Calculated properties

Task: estimate the revPBE result for TiNbMoRu (F-43m).
Answer: density of states N(E) averaged over approximately EF ± 0.2 eV 0.740 states/eV per atom and mean Fermi speed 4.102 10⁵ m/s

Task: estimate the DFT (PBE) result for hcp La (P63/mmc) (-2.25% biaxial strain in the (10-10) plane, other dimensions held).
Answer: density of states N(E) averaged over approximately EF ± 0.2 eV 1.830 states/eV per atom

Task: estimate the DFT (r2SCAN) result for silver subfluoride (Ag2F) (+2% [1-100] uniaxial strain, lateral dimensions fixed).
Answer: density of states N(E) averaged over approximately EF ± 0.2 eV 0.114 states/eV per atom, intraband plasma frequency ωp (isotropic average) 4.730 eV, (ρλ)_avg over directions 23.74 10⁻¹⁶ Ω m², strain energy per atom 1.929 meV per atom and uniaxial stress (tension positive) 2.056 GPa

Task: estimate the AM05 result for hcp technetium (P6_3/mmc, no. 194).
Answer: density of states N(E) averaged over approximately EF ± 0.2 eV 1.028 states/eV per atom and mean Fermi speed 5.282 10⁵ m/s

Q: What does DFT (PBE) give for NaCl-type hafnium monoboride?
A: The density of states N(E) averaged over approximately EF ± 0.2 eV is 0.555 states/eV per atom, the mean Fermi speed is 6.758 10⁵ m/s, the Voigt–Reuss–Hill shear modulus is 88.28 GPa, the polycrystalline Young's modulus (Hill) is 226.3 GPa, the elastic stiffness coefficient c11 is 397.0 GPa and the elastic stiffness coefficient c12 is 61.01 GPa.

Task: estimate the revPBE result for Ti2AlN MAX phase (+2.4% equibiaxial strain in (0001)).
Answer: density of states N(E) averaged over approximately EF ± 0.2 eV 0.489 states/eV per atom

Q: What does WC give for D022 tantalum trialuminide?
A: The density of states N(E) averaged over approximately EF ± 0.2 eV is 0.156 states/eV per atom and the mean Fermi speed is 3.455 10⁵ m/s.

Q: What does DFT (PBE) give for CdPb2S2Se (I4/mmm)?
A: The density of states N(E) averaged over approximately EF ± 0.2 eV is 0.016 states/eV per atom.